DFT results

Calculations on a Br_O center in C1 N2 O1 Sn2 [Pccn] (1/8 substitution) with HSE06 (remark: doubtful: the cell isn't fully relaxed) yield a substitution energy of 3.23 eV. Calculations on a (010)-oriented Co1 Cu7 surface [P21/m] (5.0 Å thick film) with PBEsol yield a work function of 4.54 eV.